Simulation summary

| Crystal | Space group | System | Theory | Remark | Result |
|---|---|---|---|---|---|
| Rb₂PdO₂ | Cmc2₁ | barium substituting for rubidium (BaRb) (4-fold site), site fraction 1/12 | PBEsol+SOC | - | net magnetic moment of the simulation cell (spin only) 0.996 μ_B; largest on-site spin moment 0.270 μ_B; largest absolute orbital contribution to an atom's magnetic moment 0.021 μ_B |
| Er3GaO | Pm-3m | - | PET-OMat-S (machine-learned potential) | - | volume per atom 20.1 Å^3/atom |
| La4In3 | R-3 | - | GGA-PBEsol | - | lowest optical phonon frequency at Γ (imaginary shown as negative) -58.77 cm⁻¹ |
| HfWTi₂O₈ | P-4m2 | nitrogen substituting for oxygen (NO) (next to 1 Ti and 2 W), x_N = 6.25% | HSE06 hybrid DFT | doubtful: the cell isn't fully relaxed | D(E) averaged from about 0.4 eV below to about 0.4 eV above EF 0.070 states/eV per atom |
| (10-11)-oriented Ca₄Au₂Ge surface | R-3m | 12.9 Å thick film | HSE06 hybrid DFT | - | D(E) averaged from about 0.2 eV below to about 0.2 eV above EF 0.363 states/eV per atom |
| CoCuInSb | Pmn2₁ | - | GGA-PBEsol | - | D(E) averaged from about 0.4 eV below to about 0.4 eV above EF 0.533 states/eV per atom; modulus of rigidity (Hill average) 48.09 GPa; Hill Young's modulus EH 127.0 GPa; maximum zone-centre vibrational frequency of the computational cell 230.6 cm⁻¹; ν (Hill average) 0.320; isotropic aggregate VP 4.463 km s⁻¹ |
| CsBr (cesium bromide) | - | (10-10) film, ~13 Å thick, outermost Cs replaced by Rb | GGA-PBEsol | - | ionization potential (IP) 5.13 eV |
| PuOBr (plutonium oxybromide) | P4/nmm | (100) slab, 8.1 Å thick film | HSEsol | doubtful | conduction band minimum below the vacuum level 2.23 eV |
| TiTa₃V₈ | P3m1 | neutral tantalum vacancy (Vac_{Ta}) (next to 4 Ta and 12 V), 36-atom supercell | r²SCAN+rVV10 | - | D(E) averaged from about 0.4 eV below to about 0.4 eV above EF 1.192 states/eV per atom |
| (0001)-oriented RhPt₄ surface | R-3m | 11.2 Å thick film | AM05 | doubtful: it includes the strain energy of another functional's geometry | E_surf 1.93 J/m² |
| ε-dititanium nitride | - | neutral nitrogen vacancy (VN), Ti-rich limit, 24-atom supercell | GGA-PBEsol | - | E_f 0.30 eV |
| GaAl₂B₂P₂N₃ | Cm | - | GGA-PBEsol | doubtful: the cell and its end members may not have kept one structure | mixing energy relative to GaAl₂B₂N₅ and GaAl₂B₂P₅ in the Imm2 structure 276.6 meV per atom |
| NaCuS | P6₃/mmc | neutral antisite sodium on the copper sublattice (NaCu), 24-atom supercell | HSE06 hybrid DFT | - | average displacement of first-nearest-neighbor atoms away from the defect site 0.144 angstrom; maximum host-atom displacement 0.144 angstrom |
| (110)-oriented CaScHf₂N₄ surface | Imma | 11.4 Å thick film | MS0 | doubtful: it includes the strain energy of another functional's geometry | E_surf 1.17 J/m² |
| Mg₃Cd₂HgS₆ | P3m1 | gallium substituting for mercury (GaHg), site fraction 1/4 | r²SCAN+D4 | doubtful: the moment doesn't fit the electron count, so bands are partly filled on this k-mesh | net magnetic moment of the simulation cell (spin only) 0.556 μ_B; largest on-site spin moment 0.039 μ_B |
| Ba₄Ga₂O | P2₁/m | - | r2SCAN meta-GGA | - | length of lattice vector a 8.106 angstrom; b lattice parameter 7.440 angstrom; unit-cell parameter c 8.857 angstrom |
| BeCd₂SeTe₂ | Imm2 | - | GGA-PBEsol | - | harmonic mean of the directional hole effective masses 0.192 m0; modulus of rigidity (Hill average) 18.62 GPa; Hill Young's modulus EH 49.72 GPa; ν (Hill average) 0.335; isotropic aggregate VP 3.645 km s⁻¹ |
| MgPdAu₆ | I4/mmm | - | BEEF-vdW | doubtful: it includes the strain energy of another functional's geometry | ΔHf -0.22 eV per atom |
| (010)-oriented Sn₆S₂SeTe₃ surface | C2/m | 19.3 Å thick film | LAK | - | computed band-gap energy 0.00 eV |
| AlB₂N₃ | P6₃/mcm | - | DFT-LDA | - | computed minimum vertical band gap 2.939 eV |
| Mg6RhAg2 | P-3m1 | (10-10) surface, 8.0 Å film | WC | doubtful | D(E) averaged from about 0.2 eV below to about 0.2 eV above EF 0.490 states/eV per atom |
| (010)-oriented Sr₂ZnPBi surface | P2₁/m | 8.9 Å thick film | GGA-PBEsol | - | conduction band minimum below the vacuum level 3.21 eV |
| LaRhPF | P4/nmm | neutral antisite phosphorus on the rhodium sublattice (PRh), 32-atom supercell | optB88-vdW | - | D(E) averaged from about 0.4 eV below to about 0.4 eV above EF 0.408 states/eV per atom |
| (010)-oriented CdZnO₂ surface | Pna2₁ | 10.3 Å thick film | HSEsol | - | computed band-gap energy 2.01 eV |